{"compound": "TiNbC", "space_group": "P3m1", "system": "P3m1 order with 25% unlike pairs", "method": "vdW-DF-cx", "density of states within about 0.4 eV of the Fermi energy [states/eV per atom]": 0.782}
{"compound": "TiCr₂AlC₂ (chromium titanium aluminum carbide)", "space_group": "P6₃/mmc, no. 194", "system": "+3.38% shear, axes [11-20] and [0001]", "method": "PBEsol", "density of states within about 0.4 eV of the Fermi energy [states/eV per atom]": 0.663, "spin polarization near the Fermi level [%]": 15.94, "largest local magnetic moment (spin contribution) [Bohr magnetons]": 0.676, "E_strained − E_unstrained [meV per atom]": 5.121, "σ_shear [GPa]": 4.559}